When the etch step (*NH)Si(CH3)3 + HF(g) + H2O(g) → *NH2 + H2O(g) + SiF(CH3)3(g) (HF breaking the last Si-N back bond, with H2O as the proton's relay) on α-cristobalite SiO$_{2}$(101) surface with 4.9 single silanols/nm² (cell area 1.63 nm²) is calculated with rev-vdW-DF2//r²SCAN+rVV10 (remark: r2SCAN+rVV10 missed its lab check on barriers; a better way to the gas may need less), the overall barrier height (greatest energy of any state above any preceding one, desorption steps included) is 1.13 eV.

When V2AlC (P63/mmc) (MAX-phase structure, in shear on (0001) along [2-1-10], other stresses relaxed) is calculated with RPBE, the true shear stress τ at γ = 14.9% is 13.7 GPa, the true shear stress τ at γ = 15.8% is 13.2 GPa and the true shear stress τ at γ = 17.5% is 11.6 GPa.

We ran PBEsol on V_W at C11b WSi$_{2}$(112) surfaces terminated by Si (as-cleaved surface cell kept, top atoms shifted to the lowest minimum found) (remark: not checked against measurements; its lowest form is Si vacancy plus W vacancy plus Si adatom; may depend on the cell's size; this form of the face wouldn't be stable in equilibrium; may not be converged with the cell's size) and found that its effective formation energy for the stoichiometric composition of the bulk at 300 °C, relative to that bulk is 1.38 eV.

When non-polar orthorhombic (Pbcn) HfO2 with Sn on 6.25% of the cation sites (clamped to the polar phase's (001) plane at 0% biaxial strain, in its own lowest orientation, one quasi-random Hf30Sn2O64 cell) is calculated with r²SCAN+rVV10, the V per cation is 36.83 Å^3 and the σ$_{∥}$ (mean in-plane stress, tensile positive) is 5.2 GPa.

We ran r²SCAN+rVV10 on the reaction SnH4(g) → SnH3* + H* (dissociative adsorption; SnH3 goes to the Ge atom and H to the Sn atom) at neighbouring atoms of two dimers in one row (bare Ge and bare Sn) on 2×1 reconstruction of the clean Ge(001) surface (2.56 nm² supercell) and found that its length of the newly formed Sn-Ge bond in the product is 3.04 Å and its length of the newly formed H-Sn bond in the product is 1.74 Å.

When an O atom (bonded to 1 In and 2 Zn; 2.74 Å from the defect) at an O vacancy (charge +2; the missing O was bonded to 4 Zn; nearest metals Zn at 2.1 Å, Zn at 2.6 Å, Zn at 2.8 Å, Zn at 2.9 Å and Ga at 3.5 Å) in amorphous indium gallium zinc oxide with an atomic ratio of In:Ga:Zn = 1:3:6 is calculated with LAK on r²SCAN geometries (remark: such values missed their lab check; a learned potential made the glass), the ¹⁷O QCC (C_Q) is 3.92 MHz.

We ran DD-PBE0 on HSE06 geometries on vanadium incorporated on the In sublattice in bixbyite diindium trioxide (Ia-3, cubic) (charge 0, spin 1, on the In site with 6 O at a mean 2.19 Å, about C2 symmetry, nucleus: In with 6 O at 2.14 to 2.23 Å, 3.33 Å from the atom with the most spin, mean of 2 alike) and found that its Voronoi atomic spin population ρ is 0.005 electrons.

We ran r²SCAN on r²SCAN+rVV10 geometries on a free-standing (001) film of 6 cation layers cut from tetragonal (P42/nmc) HfO2 (indexed on a 3.6 × 3.6 × 5.2 Å cell, with 4 H2O taken up on each face per 25 Å² cell) (remark: the same calculation in r2SCAN+rVV10 missed its lab check; it may have no barrier to the lower form; only metastable) and found that its specific surface energy (mean of both faces, relative to the crystal and free H2O at 0 K) is -0.78 J/m².

When the V$_{\mathrm{C}}$–Al$_{\mathrm{Si}}$ pair in 4H-carborundum (most stable geometry for each charge state) is calculated with HSE06 (remark: its two charges lie on unlike sites or axes; not checked against measurements), the trap level E$_{t}$ − E$_{v}$ (+1/0) is 2.02 eV, the dε(+1/0)/dP, referenced to the VBM is -3 meV/GPa and the pressure coefficient of the depth of the (+1/0) charge transition level below the conduction band edge is 6 meV/GPa.

When an O atom (bonded to 3 In and 1 Zn at 2.09 to 2.20 Å) in a-InZnO (In:Zn = 2:1) (quenched sample no. 6, free of defects) is calculated with r²SCAN with semicore states (remark: such values missed their lab check; a learned potential made the glass), the ¹⁷O QCC (C_Q) is 3.09 MHz.

We ran harmonic transition-state theory on RPBE//rev-vdW-DF2 on the reaction Zr(CH$_{3}$)I$_{3}$* + H* → ZrI$_{3}$* + CH$_{4}$* on Al-terminated D023-ZrAl$_{3}$(110) and found that its lg(k$_{f}$/s⁻¹) at 200 °C, site-normalised, unit coverages is 4.9, its lg(k$_{f}$/s⁻¹) at 300 °C, site-normalised, unit coverages is 6.4, its lg(k$_{f}$/s⁻¹) at 400 °C, site-normalised, unit coverages is 7.5 and its log10 k$_{b}$ (s⁻¹ per site, unit coverages) at 300 °C is 1.3.

When N at the Σ3 (112) symmetric tilt boundary with a [1-10] tilt axis in fcc iridium (at interstitial sites, 5.52 atoms nm⁻² of solute) is calculated with LAK + Landauer transport (remark: the same calculation in r2SCAN missed its lab check on pure metals' clean boundaries; the solute changed the boundary's structure; may not be converged), the impurity-induced excess boundary resistance (resistance × area) is 0.113 fΩ m², the ASR (area-specific resistance) is 0.716 fΩ m², the mean electron reflectivity is 58.5 % and the G/A (Landauer) is 0.8168 ×10¹⁵ S/m².

When antipolar orthorhombic (Pbca) ZrO2 with Sc on 6.25% of the cation sites and V on 6.25% of the cation sites (stress-free, one quasi-random Zr28Sc2V2O64 cell) is calculated with r²SCAN+rVV10 (remark: not checked against measurements), the energy relative to the polar orthorhombic Pca2_1 phase is 3.6 meV per formula unit.

When the reaction AlCl* + H* → Al* + HCl* on Al/Cu-terminated θ-CuAl2(101) is calculated with r²SCAN+rVV10//rev-vdW-DF2 (remark: the same calculation in rev-vdW-DF2 missed its lab check), the barrier height from the separately adsorbed reactants is 1.95 eV.

We ran RPBE on r²SCAN geometries on one impact of a neutral 50 eV Ar atom on Br-Si(100)(2×1) with one Si-Br bond on each dimer atom (normal incidence aimed 0.93 Å from Br and 0.70 Å from Si, the first 2.1 Å above the top and the second at the top, slab at 0 K) (remark: not checked against measurements; one trajectory, not a mean) and found that its permanent energy change of the relaxed substrate and any sputtered or scattered species at rest, referenced to the unbombarded substrate and free projectile is 5.98 eV.

We ran r²SCAN+rVV10 on a 6-atom Mn cluster on bare GaAs(110) (lowest heaped or upright form) and found that its minimum Mn–Mn distance within the cluster is 2.61 Å, its shortest adsorbate–As(surface) distance is 2.44 Å, its Σq_Bader over the cluster atoms is 2.79 e, its cluster net spin magnetic moment from Hirshfeld analysis is 9.7 μB and its adhesion energy of the cluster to the support, without cluster relaxation energy (positive = attractive) is 9.74 eV.